Calculated properties

We ran HISS on an O dangling bond (backed by three Hf) with Cl in place of the O near the interface of amorphous HfO2 on monolayer MoS2 (2.0 Å deep in a-HfO₂, measured from interface 1) (remark: one site in one model; not checked against measurements) and found that its passivation reaction energy (negative if exothermic) exchanging atoms with Cl2 molecules and O2 molecules (Fermi level at mid-gap of monolayer MoS2) is -0.43 eV.

We ran G0W0@ωB97X-D3(BJ)//ωB97X-D3(BJ) on gaseous Mn(CF3)(CO)5 (name: pentacarbonyl(trifluoromethyl)manganese) (remark: not checked against measurements) and found that its EB of occupied level 1 (numbered from the HOMO, degenerate levels grouped) is 9.1 eV, its EB of occupied level 2 (numbered from the HOMO, degenerate levels grouped) is 9.5 eV, its EB of occupied level 3 (numbered from the HOMO, degenerate levels grouped) is 10.5 eV, its EB of occupied level 4 (numbered from the HOMO, degenerate levels grouped) is 14.3 eV, its EB of occupied level 5 (numbered from the HOMO, degenerate levels grouped) is 14.5 eV and its EB of occupied level 6 (numbered from the HOMO, degenerate levels grouped) is 15.3 eV.

When the reaction BH3 → BH2* + H* (dissociative adsorption) on bare Ta(110) (1.23 nm² cell) is calculated with rev-vdW-DF2//r2SCAN+rVV10 (remark: r2SCAN+rVV10 missed its lab check on barriers), the transition-state energy relative to the adsorbed state is 0.08 eV, the ΔE‡ measured from the infinitely separated reactants is -2.70 eV and the backward reaction barrier is 0.51 eV.

We ran G0W0@ωB97X-D3(BJ)//ωB97X-D3(BJ) on gaseous PH2F (name: fluorophosphine) (remark: not checked against measurements) and found that its EB of occupied level 6 (numbered from the HOMO, degenerate levels grouped) is 21.5 eV and its EB of occupied level 7 (numbered from the HOMO, degenerate levels grouped) is 37.6 eV.

When the homogeneous gas-phase protolytic reaction between W(CH₃O)₃Cl₂ and CH₃OH producing W(CH₃O)₄Cl and HCl is calculated with ωB97X-D3(BJ), the reaction entropy ΔSr (298 K, 1 bar) is -19.2 J/(mol K) and the ΣZPE(products) − ΣZPE(reactants) is -11.1 kJ mol⁻¹.

When an ordered monolayer of the phosphonic acid C6H7O3P (R-PO(OH)2 → RPO3H* + H*, R = phenyl, H* on a surface anion) on bare RuO₂(110) surface is calculated with r2SCAN+rVV10 on rev-vdW-DF2 geometries (remark: not checked against measurements; r2SCAN+rVV10's magnetism here may be an artefact; a small difference, which magnifies errors; at one density or more, without spin, though the layer may be magnetic), the reaction energy ΔEr per molecule inserted into the monolayer (from 2.55 to 3.40 molecules/nm², negative if downhill) is -2.1 eV.

We ran PBEsol ΔSCF on r2SCAN+rVV10 geometries on a surface Cu atom (bonded to 7 Cu, and to Cl of the adsorbate; 0.1 Å above the adsorbate-free surface's top heavy atom; one of 2 alike) beside the adsorbed product of the step MoO2Cl2 → MoO2Cl* + Cl* on clean Cu(110) (adsorbate coverage of 0.93 per nm²) (remark: its lab check passed, but had no case like this; not fully relaxed in its magnetic state; the product may have lower forms) and found that its Cu 2p3/2 binding energy (referenced to the Fermi level, calibrated to one measured line) is 932.41 eV and its Cu 2p3/2 chemical shift referenced to the substrate's own Cu 2p3/2 line is -0.40 eV.

We ran r2SCAN-D4/SMD//B3LYP-D4 on the oxidation of the Si-C linkage of SiF₃-CH₂SiH₃ (a SiC or SiCO cluster model) by H₂O₂ and F⁻ anion in aqueous solution (+3 explicit H2O, [preassociated etchant] = 1 M, stepwise oxidation) (remark: this method missed its lab check; the change with temperature is unreliable) and found that its log10 of the reaction rate per bond in 1/s from the Eyring equation at 80 °C with the preassociated etchant complex at 1 M is 2.6.

When the reaction W-O + HBr → W-Br + H-O of one molecule with one W-O bond in WO₃ glass (local geometry of one site selected for a low transition state: W–O 2.02 Å, W–O–W 145°, 5 O nearest neighbours at the attacked W, 2 W at the leaving O) is calculated with r2SCAN+rVV10 (remark: a learned potential made the glass; its cells are open ones, with large voids), the calculated band gap at Γ of the host cell before the molecule is added is 2.59 eV.

When R3m InGaZnO₄ with 11.1% of the Ga atoms replaced by Ta (1.4×10²¹ cm⁻³) (Ga and Zn on separate crystal planes, periodically arranged neutral dopants, cell fixed to the undoped r2SCAN one, site point group m, spin-orbit interaction omitted) is calculated with TASK on r2SCAN geometries (remark: not checked against measurements; another form is close in energy, and other methods may prefer it), the mean energy of the third-lowest Ta d level in the conduction band (above the valence band edge) is 5.24 eV, the bottom of the third-lowest Ta d level in the conduction band (above the valence band edge) is 5.04 eV, the top of the third-lowest Ta d level in the conduction band (above the valence band edge) is 5.45 eV, the filling of the third-lowest Ta d level in the conduction band is 0.0 % and the share on Ta of the third-lowest Ta d level in the conduction band is 55 %.

When the reaction SiH3N(CH3)2* → SiH2N(CH3)2* + H* on Mo/Si-terminated tetragonal MoSi2(110) is calculated with optB88-vdW//rev-vdW-DF2 (remark: the same calculation in rev-vdW-DF2 missed its lab check), the transition-state energy relative to the adsorbed reactant is 0.22 eV and the ETS relative to the gas-phase reactant is -1.49 eV.

We ran rev-vdW-DF2 on SiH₃SiH₂ adsorbed on Ir(111) precovered with hexafluoroacetylacetonate at 1.9 per nm² (1.61 nm² cell, hfac: hexafluoroacetylacetonate) (remark: this method missed its lab check on clean surfaces; an adsorbed state may be short-lived; only a state on top of the layer, and a chemisorbed one may have been missed) and found that its reaction energy of formation from gaseous SiH₄ and gaseous H₂ is 1.45 eV.

We ran HSE06 on Au on Si's site next to interstitial Si in diamond cubic Si (space group Fd-3m) (in its lowest form at each charge) and found that its V_rel (q = -1, EF = VBM) is 14.7 Å^3, its relaxation volume (charge state -1, electron reservoir at the CBM) is 17.5 Å^3, its dE_f/dε_∥ ((001) biaxial strain, tension positive, charge state -1, EF = E_VBM) is -113 meV/%, its rate of change of the formation energy with uniaxial-stress tensile strain along [110], q = -1, Fermi energy at the valence band edge, lowest value over orientations is -92 meV/% and its max ∂E_form/∂ε for [110] uniaxial stress, tension positive, maximum taken over orientations, charge state q = -1, εF = VBM is -14 meV/%.

We ran r2SCAN+rVV10 on rev-vdW-DF2 geometries on an ordered monolayer of the phosphonic acid C12H27O3P (R-PO(OH)2 → RPO3H* + ½ H2, R = dodecyl) on bare Re(0001) (4.36 molecules per nm², 2 per cell) (remark: this kind of calculation missed its lab check; such changes were mostly too negative) and found that its overlayer-induced change in work function ΔW is -2.66 eV.

We ran LAK on r2SCAN geometries on a Zn atom (bonded to 5 O; 3.70 Å from the defect) at an O vacancy holding one H (charge +1; as H on metal; the missing O was bonded to 5 Zn; nearest metals Zn at 1.9 Å, Zn at 2.0 Å, Zn at 2.1 Å, Zn at 2.4 Å and Zn at 2.5 Å) in amorphous ternary oxide containing indium and zinc in a mole ratio of 1 to 2 (remark: such values missed their lab check; a learned potential made the glass) and found that its ⁶⁷Zn quadrupolar coupling constant C_Q is -32.8 MHz.

We ran r2SCAN+rVV10 on Mg-substituted polar orthorhombic Hf₀.₅Zr₀.₅O₂ with Mg on 6.25% of cation sites and 3.12% of the O sites vacant to compensate it (in-plane lattice fixed to the polar phase's (111) plane at 0% biaxial strain, most stable orientation of this phase, one Hf₁₅Zr₁₅Mg₂O₆₂ special quasirandom structure) and found that its average Bader charge of Mg is 1.77 e, its average Bader charge of Hf is 2.72 e, its average Bader charge of Zr is 2.69 e and its average Bader charge of O is -1.37 e.

When a Ga atom (with a share of the trapped electrons; neighbours O at 1.91, 1.92 and 1.99 Å; nearest metal Zn at 2.59 Å; 1.39 Å from the defect) at an O vacancy (charge 0; the missing O was bonded to 1 Ga and 2 Zn; nearest metals Ga at 1.4 Å, Zn at 1.5 Å, Zn at 2.1 Å, Zn at 3.1 Å and In at 3.5 Å) in non-crystalline In–Ga–Zn oxide with [In]:[Ga]:[Zn] = 2:1:3 is calculated with r2SCAN (remark: such values missed their lab check; a learned potential made the glass), the ⁷¹Ga quadrupolar coupling constant C_Q is -22.8 MHz and the electric field gradient asymmetry parameter is 0.70.

When a Zn atom (bonded to 4 O; 3.90 Å from the defect) at interstitial H (charge +1; as a hydroxyl; nearest metals Zn at 2.4 Å, Zn at 2.4 Å, Zn at 2.5 Å, In at 2.8 Å and Ga at 2.8 Å) in non-crystalline In–Ga–Zn oxide with [In]:[Ga]:[Zn] = 1:3:6 is calculated with HSE06 on r2SCAN geometries (remark: such values missed their lab check; a learned potential made the glass; includes a lasting rearrangement of the glass), the ⁶⁷Zn quadrupolar coupling constant C_Q is 23.2 MHz.

When aqueous Si-Cl scission on post-halogen-etch Si (SiH(SiH₃)₂-Cl cluster) with F⁻ as the attacking species (explicit solvation by 3 further H2O, 1 mol dm⁻³ etchant, by an associative mechanism) is calculated with ωB97M-V/C-PCM//B3LYP-D4 (remark: this method missed its lab check; no saddle was found, so a constrained structure stands in for it), the free energy of the second transition state (Si–Cl bond breaking) relative to the isolated reactants at 25 °C is -40.9 kJ mol⁻¹.

When an O atom (bonded to 3 In and 1 Zn; 3.58 Å from the defect) at an O vacancy with one H 4.0 Å away (charge -1; as H on metal; the missing O was bonded to 2 In and 2 Zn; the metals nearest to the vacant site are Ga at 1.6 Å, In at 1.6 Å, Zn at 2.1 Å, Ga at 3.2 Å and Zn at 3.4 Å) in non-crystalline In–Ga–Zn oxide with [In]:[Ga]:[Zn] = 3:1:1 is calculated with r2SCAN (remark: not checked against measurements; a learned potential made the glass; it may ionize in a larger cell; metals trap two of the electrons, and in HSE06 such forms are almost never as stable as charge +1; without the cell's charged background, about 0.2 eV higher per unit of positive charge; with the core hole its sign may differ), the O 1s binding energy shift without final-state effects, relative to the O average in the defect-free film is -0.03 eV and the initial-state O 1s core-level binding energy shift relative to the same atom in the defect-free structure is 0.07 eV.

We ran r2SCAN+rVV10 on initially clean GaAs(110) with 6.7 adsorbed HBr molecules per nm² (1.35 nm² supercell) (remark: a rebuilt layer, which a real surface needn't reach) and found that its initial mean Bader charge on lifted surface Ga with 1 bonds to added Br is 0.68 e, its mean net Bader charge after modification, lifted surface Ga atoms bonded to 1 added Br atoms is 0.98 e, its mean interatomic distance r(Ga–As) in the unmodified structure for back bonds that remain intact when surface Ga binds 1 added Br and is lifted is 2.417 Å and its d_avg of uncleaved gallium–arsenic back bonds once the surface is modified (lifted surface Ga carrying 1 added Br) is 2.447 Å.

We ran r2SCAN+rVV10 on (2,4-dimethylpentadienyl)(ethylcyclopentadienyl)ruthenium adsorbed on bare α-MoO3(010) (molecular adsorption, coverage 0.77 nm⁻²) (remark: the gap nearly closes, so it's sensitive to the cell and method) and found that its shortest non-bonded adsorbate H to surface O distance is 2.44 Å, its largest change in ruthenium-carbon bond length on adsorption is 0.075 Å and its largest adsorption-induced change in C-C bond length is -0.013 Å.

When an In atom (bonded to 6 O; 4.00 Å from the defect) at interstitial H (charge +1; as a hydroxyl; nearest metals Zn at 2.4 Å, In at 2.5 Å, In at 2.6 Å, In at 2.7 Å and Zn at 2.8 Å) in amorphous ternary oxide containing indium and zinc in a mole ratio of 2 to 1 is calculated with LAK on r2SCAN geometries (remark: such values missed their lab check, which had only other elements; a learned potential made the glass), the ¹¹⁵In NQCC (C_Q) is 140 MHz.

When a vacant Si site in zircon-type hafnium(IV) silicate (charge +2, spin 2, about Cs symmetry, nucleus: O with 2 Hf at 2.08 to 2.13 Å and 1 O at 2.20 Å, with the most spin) is calculated with PBEsol on HSE06 geometries (remark: a lower, rearranged state exists; the state is in doubt), the ¹⁷O Fermi contact term is -8.63 MHz, the anisotropic ¹⁷O hyperfine coupling constant b (A∥ = a + 2b) is -26.8 MHz, the eQV_zz/h at the ¹⁷O nucleus is -11.9 MHz and the Voronoi spin population of the atom is 0.806 electrons.

We ran r2SCAN on an O vacancy holding two H (charge +2) in non-crystalline In–Ga–Zn oxide with [In]:[Ga]:[Zn] = 1:3:2 (remark: not checked against measurements; a learned potential made the glass; with the core hole its sign may differ; some sites include a lasting rearrangement of the glass) and found that its 1σ spread of the initial-state O 1s core-level shift over 8 defect sites, each averaged over O within 4 Å of the defect excluding hydroxyl O, referenced to the same atoms without the defect is 0.10 eV.

When Br trapped at a vacancy of Ni in Ni3Si (space group Pm-3m) (Br next to 11 Ni and 1 Si, one Si atom moved from its own site to a site of Ni, including the vacancy's formation, Br taken from Br2 gas, removed Ni referred to the pure element) is calculated with r2SCAN (remark: not checked against measurements), the solution energy E_sol excluding zero-point energy is 4.80 eV and the solution energy E_sol including zero-point energy is 4.81 eV.

When an ordered alloy formed by replacing 1 out of every 8 N atoms with P in titanium(III) nitride (space group Fm-3m) (neutral Ti8N7P cell of symmetry Fm-3m) is calculated with PBEsol, the average lattice parameter a referred to the host unit cell is 4.310 Å.

We ran r2SCAN on a Zn atom (neighbours O at 1.89, 1.91 and 1.92 Å; nearest metal Zn at 3.05 Å; 2.2 Å from the defect) at an O vacancy (charge +2; the missing O was bonded to 2 Ga and 1 Zn; nearest metals Zn at 2.2 Å, Ga at 2.7 Å, Ga at 3.3 Å, Ga at 3.5 Å and Zn at 3.5 Å) in amorphous Ga-Zn oxide (Ga:Zn = 2:1) (remark: not checked against measurements; a learned potential made the glass; without the cell's charged background, about 0.2 eV higher per unit of positive charge; with the core hole its sign may differ) and found that its Zn 1s binding energy shift without final-state effects, relative to the Zn average in the defect-free film is 0.16 eV and its initial-state Zn 1s core-level binding energy shift relative to the same atom in the defect-free structure is 0.79 eV.

We ran RPBE on gallium(III) antimonide (space group F-43m) ((111) biaxial tension, equal in-plane strains, zero out-of-plane normal stress) (remark: not checked against measurements) and found that its ideal biaxial strength (first maximum of the true stress) is 7.01 GPa and its biaxial engineering strain ε_peak corresponding to the peak stress is 20 %.

We ran PBEsol on rescaled r2SCAN geometries on interstitial F in HfC (space group Fm-3m) (F takes a site of C and pushes that atom out, under 1 bar each of HF and H2, if no compound forms) (remark: not checked against measurements) and found that its common logarithm of the equilibrium F-to-host atom ratio in solid solution at 100 °C is -44.6, its common logarithm of the equilibrium F-to-host atom ratio in solid solution at 400 °C is -26.2 and its common logarithm of the equilibrium F-to-host atom ratio in solid solution at 800 °C is -17.6.

When Li migration by the vacancy mechanism in ZrSi2 (space group Cmcm) (on Si's site, paired with a vacancy of Si, axes c < a < b) is calculated with optB86b-vdW on r2SCAN geometries (remark: not checked against measurements), the solute–vacancy binding energy (positive = attractive) is -0.19 eV.

When the homogeneous gas-phase protolytic reaction between Rh(CH₂CHCH₂)(CO)₂ and PH₃ producing Rh(PH₂)(CO)₂ and CH₃CHCH₂ is calculated with r2SCAN-D4//ωB97X-D3(BJ) (remark: the same calculation in ωB97M-V missed its lab check on activation energies), the enthalpy of the singlet transition state for step 1 of 2 relative to the separated reactants at 298 K is 31.2 kJ mol⁻¹.